| Compound | Space group | Theory | Modulus of elasticity in shear [GPa] | Young's modulus [GPa] |
|---|---|---|---|---|
| trigonal Mn3Sc4In6Al11O36 | P321, trigonal | DFT-r2SCAN | 95 | 246 |